Crystal, Space group, Case, Method, Computed electronic band gap [eV], experiment
Cs2LiAg3F6, C2, on the lattice of Cs2Na3LiF6, BLYP, 1.66, -
PdNiAgIn2, P3m1, -, vdW-DF3-opt1, 0.00, -
Sc2CdO4, R3m, -, ωB97X, 8.77, -
CaBi2SnO6, R3, 6 GPa, revM11, 9.26, -
Cu2ZnHfS4, I-42m, +1.6% (001) biaxial strain, r2SCAN meta-GGA, 1.43, -
InGa2Al3P6, P-4m2, -, sX-LDA, 1.85, -
ordered Cs0.5Li0.5TaO3, Pmm2, -, DFT-LDA, 2.18, -
MgCaO2, R-3m, lattice fixed to that of MgCdO2, HSE06 hybrid DFT, 6.12, -
MgV2S6, C2/m, -3% biaxial strain in the (001) plane, r²SCAN+rVV10, 0.86, -
Al4NPAs2, P-42m, -, DFT-LDA, 0.00, -
ordered Ti0.25Hf0.75S1.25Se0.75, P3m1, -, HSE06 hybrid DFT, 0.63, -
CsK4CuO2S, P4/mmm, -, MS-B86bl, 1.65, -
CsKAgSb, P21/m, -3.6% biaxial strain in the (001) plane, WC, 0.96, -
Zn2Pb2Bi3As, C2, -, HSEsol+SOC, 0.00, -
TiP2O6F2, P-3m1, -, r²SCAN+D3(BJ), 2.80, -
M'-LuTaO4, P2/c, +2.4% biaxial strain in the (100) plane, DD-RSH-CAM, 7.16, -
Cs2PtH2, I4/mmm, -, DD-PBE0, 2.90, -
ZrAgGa, Amm2, -, HSE03, 0.00, -
B2NP, P-4m2, +1% uniaxial strain along [001], DFT-LDA, 0.54, -
TaMoN2, Pmma, -, HSE06 hybrid DFT, 0.00, -
delafossite YCuO2, R-3m, -, HLE17, 3.34, YCuO2 (phase not stated): optical gap = 3.5 eV
La3Ga2, I4/mmm, +1.5% (001) biaxial strain, HSEsol, 0.00, -
Ti3S3Se2Te, P3m1, -, r²SCAN+D3(BJ), 0.00, -
NbZrN, P4/nmm, -, PBEsol+DMFT, 0.00, -